| compound | space group | case | method | remark | result |
|---|---|---|---|---|---|
| K2Sn3Te5 | C2/m | (100) surface, 20.4 Å film | r²SCAN | - | IP 3.93 eV |
| Sn$_2$Pb$_5$S$_7$ | P-1 | - | GGA-PBEsol | - | unit-cell parameter a 5.876 Å; cell parameter along the b axis 7.169 Å; c-axis lattice parameter 9.246 Å; volumetric mass density 7.072 g/cm^3; average nearest-neighbour interatomic distance 2.890 Å; shortest nearest-neighbor distance 2.851 Å |
| Al$_2$GaPSb$_2$ | Imm2 | - | PET-OMAD-S+D3(BJ) (machine-learned potential) | - | compression modulus 63 GPa |
| HgCdSeTe | P-4m2 | $\mathrm{I_{Te}}$ (next to 4 Hg), 1 in 8 | AM05 | doubtful: it includes the strain energy of another functional's geometry | energy of substitution 0.14 eV |
| (101)-oriented Mn$_5$Nb$_4$Zr surface | P4/mmm | 11.9 Å film | GGA-PBEsol | - | average nearest-neighbour interatomic distance 2.570 Å; film thickness (nucleus to nucleus) 11.63 Å; shortest nearest-neighbor distance 2.376 Å |
| NiPS | Pca2$_1$ | $\mathrm{v_{Ni}}^{×}$, 24-atom cell | GGA-PBEsol | - | DOS near E$_F$ (about ±0.4 eV) 0.451 states/eV per atom |
| (11-20)-oriented SnYCsCl$_6$ surface | P312 | 10.8 Å film | HSE12s | - | EA 2.40 eV |
| Y4OsBr4 | C2/c | Re substituting for Os, 1 in 4 | GGA-PBEsol | - | calculated HOMO-LUMO energy gap ΔE$_{HL}$ 0.000 eV |